First-principles data

the reaction MoH* → Mo* + H* on Mo(110)
functional: optB88-vdW//rev-vdW-DF2
remark: this method puts whole depositions too far uphill
reaction energy at infinite separation of the adsorbed species: -0.18 eV

bare (111) face of copper, reaction [C5H7O2]* + HfI4 → I* + [C5H7O2]HfI3* at a full inhibitor layer of acetylacetone (enol) (bound by Hacac → C5H7O2* + ½ H2; 2.7 per nm²), supercell area of 1.48 nm²
functional: rev-vdW-DF2//r2SCAN+rVV10
remark: not checked against measurements; a product has no bond to the surface, and might desorb
reaction energy from the separated reactants to the adsorbed products: -2.82 eV

a-SiCN:H (39 at.% H, Si36N22C28H54), reaction Si-N + HCl → Si-Cl + H-N of one molecule with one Si-N bond, at one 1.77 Å bond picked for a low transition state, with the attacked Si bonded to 1 H, 1 N and 2 C, and the leaving N to 1 H and 2 Si at angles of 114° and 121° to the bond
functional: r2SCAN on r2SCAN+rVV10 geometries
remark: the same calculation in r2SCAN+rVV10 missed its lab check on reaction energies; the glass is a bond-switching model
reaction energy ΔE referenced to the isolated molecule and the bare glass, negative if favorable: -1.42 eV

the reaction SiH3I* → SiH2I* + H* on Si-terminated tetragonal WSi2(112)
functional: optB88-vdW//rev-vdW-DF2
remark: not checked against measurements
reaction energy at infinite separation of the adsorbed species: -1.16 eV

hydroxylated tetragonal SrTiO3(001), SrO-ended, with 3.3 OH that bridge two Sr and 3.3 lattice OH per nm², etch step *Sr + *OH + HCl(g) + H2O(g) → *Sr-Cl + H2O(g) + H2O(g) (HCl turning OH into H2O, with H2O as the proton's relay, with its Cl going to Sr), cell area 1.21 nm²
functional: RPBE//r2SCAN+rVV10
remark: not checked against measurements; the surface is metastable, as it has a lower form
reaction energy from the separated reactants to the separated products: -1.05 eV

surface reaction H2O(ads) + Cl(ads) → HCl(ads) + OH(ads) on Mo/N-terminated β-Mo2N(001)
functional: optB88-vdW//rev-vdW-DF2
remark: not checked against measurements
reaction energy at infinite separation of the adsorbed species: 1.31 eV

amorphous SiO2 with 4.1 OH per 100 Å² of surface, reaction O-H* + Zr(NMe2)4 → O-Zr(NMe2)3* + HNMe2 (Zr(NMe2)4 = tetrakis(dimethylamido)zirconium) at a full inhibitor layer of acetic acid (bound by AcOH + OH* → C2H3O2* + H2O; 3.4 per nm²), supercell area of 1.45 nm²
functional: optB88-vdW//r2SCAN+rVV10
remark: not checked against measurements; one patch of a glass that a learned potential made; the slab has a lower form
reaction energy from the separated reactants to the adsorbed products: -1.55 eV
reaction energy from the separated reactants to the separated products: -1.24 eV

borophosphosilicate glass with a 3:2:14 molar ratio of boron to phosphorus to silicon (model composition Si28B6P4O75), reaction Si-O + HF → Si-F + H-O of one molecule with one Si-O bond, attack on Si bonded to 4 O, cleaving one typical 1.61 Å bond to O that bridges 2 Si at 150°
functional: r2SCAN+rVV10
remark: this method missed its lab check on reaction energies; the glass is a bond-switching model
reaction energy ΔE referenced to the isolated molecule and the bare glass, negative if favorable: 0.02 eV